Task: estimate the r2SCAN+D3(BJ) result for a sheet of MnCoO4 (space group C2/m) (3 layers).
Answer: cleaving energy 0.33 J/m^2

Task: estimate the HSE06 result for Sn incorporated on the Ga sublattice (site 1 of 2) in Ga3Al4As7 (space group I-4m2) (1-in-6 replacement).
Answer: computed width of the largest electronic gap close to E_F 1.567 eV and computed electronic gap between occupied and empty levels 0.000 eV

Q: What does HSE06 give for Y substituting for La in LaAuS2 (space group Pbcm) (1 in 8)?
A: The computed width of the largest electronic gap close to E_F is 2.040 eV and the computed electronic gap between occupied and empty levels is 2.040 eV.

Task: estimate the HSE06 result for Au5Ag2Cu (space group I4/mmm) (remark: doubtful).
Answer: density of states N(E) averaged over approximately E_F ± 0.2 eV 0.200 states/eV per atom

Q: What does r2SCAN give for Sn incorporated on the Al sublattice in Ti2AgAl3 (space group R-3m) (1-in-12 replacement)?
A: The density of states N(E) averaged over approximately E_F ± 0.4 eV is 0.546 states/eV per atom, the spin polarization near the Fermi level is -34.18 %, the net spin magnetization integrated over the cell is 6.393 μB and the highest spin moment of any atom is 0.857 μB.

Q: What does r2SCAN give for V8W (space group I4/mmm)?
A: The unit cell dimension a is 9.015 angstrom and the c-axis lattice parameter is 3.000 angstrom.

Q: What does r2SCAN give for Sc2InN3 (space group P2/m)?
A: The unit cell dimension a is 5.585 angstrom, the length of lattice vector b is 3.221 angstrom and the c-axis lattice parameter is 7.878 angstrom.

Task: estimate the rVV10 result for an ultrathin sheet of TiTe5 (space group Cmcm) (2-layer-thick film) (remark: doubtful).
Answer: work function 4.64 eV

Task: estimate the HSE06 result for the (100) surface of CsCaBr3 (space group Cmcm) (4.3 Å film).
Answer: computed electronic band gap 5.39 eV

Task: estimate the PBEsol result for CaIrRu (space group Imma).
Answer: bulk modulus B_0 170 GPa

Task: estimate the BEEF-vdW result for a neutral C interstitial defect in Ca6Zn5Sn (space group Immm) (24-atom simulation cell).
Answer: density of states N(E) averaged over approximately E_F ± 0.4 eV 0.523 states/eV per atom

Q: What does MACE-MPA-0 (machine-learned potential) give for a neutral Ca-site vacancy (site 2 of 2) in Ca3InN3 (space group Cmcm) (28-atom cell, chemical potentials of the pure elements)?
A: The ΔE_f is 5.39 eV.

Task: estimate the LDA result for U3RuRh2Sn3 (space group P-6).
Answer: density of states N(E) averaged over approximately E_F ± 0.4 eV 2.015 states/eV per atom, spin polarization near the Fermi level 69.97 % and highest spin moment of any atom 1.765 μB

Task: estimate the PBEsol result for Nb2MoAl9 (space group C2/m).
Answer: spin polarization near the Fermi level 10.04 %

Q: What does r2SCAN give for the (100) surface of CaZnPtGe2 (space group I-4m2) (8.3 Å film)?
A: The density of states N(E) averaged over approximately E_F ± 0.2 eV is 0.375 states/eV per atom.

Task: estimate the HSE06 result for InGa3AlP5(100) surface (space group Imm2) (film thickness 3.9 Å).
Answer: computed smallest direct gap 2.457 eV

Task: estimate the SCAN+rVV10 result for Be incorporated on the Al sublattice in NiAs-type AlAs (space group P6_3/mmc) (1-in-18 replacement) (remark: doubtful: it includes the strain energy of another functional's geometry).
Answer: substitution energy 1.17 eV

Q: What does LDA give for Ca2CuAgCoO2S2 (space group I-4m2)?
A: The density of states N(E) averaged over approximately E_F ± 0.4 eV is 0.416 states/eV per atom and the spin polarization near the Fermi level is -74.86 %.

Q: What does HSE06 give for AlB3As4(11-20) surface (space group R3m) (film thickness 8.7 Å) (remark: doubtful: this k-mesh is coarse for a metal)?
A: The E_vac − E_VBM is 5.39 eV.

Q: What does HSE06 give for La2Au3AgAl4 (space group P-4m2)?
A: The density of states N(E) averaged over approximately E_F ± 0.4 eV is 0.435 states/eV per atom.

Q: What does r2SCAN give for WRh2Co(010) surface (space group Ama2) (film thickness 9.2 Å) (remark: doubtful)?
A: The work function is 4.94 eV.

Q: What does rVV10 give for an ultrathin sheet of PbBi2Po4 (space group R-3m) (2-layer-thick film)?
A: The conduction band minimum below the vacuum level is 4.71 eV.

Task: estimate the PBEsol result for a neutral Ga-site vacancy in CuGaAl (space group P4/nmm) (24-atom simulation cell).
Answer: density of states N(E) averaged over approximately E_F ± 0.4 eV 0.339 states/eV per atom

Q: What does PBEsol give for Sn3GeCSi7 (space group Cm) (remark: doubtful: the cell and its end members may not have kept one structure)?
A: The excess enthalpy over a mechanical mixture of Cm Sn3Ge2Si7 and Cm Sn3C2Si7 is 68.13 meV/atom.